DFT results

## Mg2AgPd3Al4 (P1)
r2SCAN results
mean interatomic distance between palladium and its 11 nearest neighbouring atoms: 2.817 angstrom

## orthorhombic Ca-Cu-Pd-Zn compound CaCuPd3Zn2 (Fmm2, orthorhombic)
r2SCAN results
mean interatomic distance between palladium and its 11 nearest neighbouring atoms: 2.801 angstrom

## orthorhombic Ca-Cu-Pd-Zn compound CaCu3PdZn2 (Fmm2, orthorhombic)
r2SCAN results
mean interatomic distance between palladium and its 11 nearest neighbouring atoms: 2.748 angstrom